crystal & space group & case & functional & remark & result \\
\hline
NiBi3 & Pnma & r2SCAN structure, axes b < a < c & DFT (PBEsol) & without dispersion, so weakly bound layers or chains may lie too far apart & resistivity–mean free path product for transport along a, constant-λ approximation 36.8 ×10⁻¹⁶ Ω m²; resistivity–mean free path product for transport along b, constant-λ approximation 13.3 ×10⁻¹⁶ Ω m²; product of bulk resistivity and electron mean free path for current along c, with constant mean free path 32.0 ×10⁻¹⁶ Ω m²; ρλ product (constant mean free path, from the direction-averaged conductivity) 22.4 ×10⁻¹⁶ Ω m² \\
bare RuAl(110) & - & Zr atom (bonded to 4 Cl, and to Ru of the surface) of intact adsorbed ZrCl4, coverage 1.00 per nm² & PBEsol ΔSCF on r2SCAN+rVV10 geometries & its lab check passed, but had no case like this; its calibration, in a metal, may not carry over; less sure for a transition metal in a compound & BE(Zr 3d5/2) relative to the Fermi edge with single-line experimental calibration 180.04 eV \\
NbO(OH)3(H2O)2 + C3H4O4 = NbO(C3H2O4)(OH)(H2O)2 + 2 H2O (aqueous) & - & ligand, in any protonation state: malonate & ωB97M-V/C-PCM//B3LYP-D4 with no outer waters & not checked against measurements, and ωB97M-V/SMD's mean absolute error on binding constants is 8.1 log units & logarithmic equilibrium constant log K at 25 °C 2.7 \\
aqueous acid attack by H$_3$O⁺ on cluster-modeled SnO$_2$ (Sn(OH)$_3$-OSn(OH)$_3$) with hydrolytic Sn-O bond rupture & - & 1 M etchant, +4 explicit H2O, hydrolytic cleavage & r2SCAN-D4/SMD//B3LYP-D4 & this method missed its lab check; the metal has fewer neighbors than in many solids, so may react far more easily than its film; the metal may hold too few waters; ωB97M-V's barriers on metals are below measured ones; forms with a further bridge, which can be much lower, were left out & Δ‡G at 25 °C (greatest increase from the reactants or any preceding local minimum) 44.8 kJ mol⁻¹; per-bond log10 TST rate (rate in s⁻¹) for 1 M etchant at T = 25 °C 4.9 \\
amorphous Ga2O3 & - & O atom (bonded to 3 Ga at 1.83 to 2.04 Å), defect-free, quenched sample 3 & LAK on r2SCAN geometries & such values missed their lab check; a learned potential made the glass & ¹⁷O quadrupole coupling constant (C_Q) 5.63 MHz \\
MoCl⁻ + CO channel of dissociative attachment to MoCl(CO) in the gas phase & - & - & B2GP-PLYP-D3(BJ)//ωB97X-D3(BJ) & not checked against measurements; a ground state's spin is unsure & thermodynamic threshold (T = 0 K) 0.40 eV \\
gaseous AlBrI & - & name: bromoiodoaluminium & ωB97X-D3(BJ) & - & Hirshfeld charge on Al 0.32 e; Hirshfeld charge on Br -0.18 e; Hirshfeld charge on I -0.14 e; Hirshfeld ρ$_s$(Al) 0.72; Hirshfeld ρ$_s$(Br) 0.12; Hirshfeld ρ$_s$(I) 0.16 \\
gas-phase dissociative ionization e⁻ + MgEt2 → MgEt + C2H5⁺ + 2 e⁻ & - & - & CCSD(T)//ωB97X-D3(BJ) & not checked against measurements & thermodynamic threshold (T = 0 K) 10.49 eV \\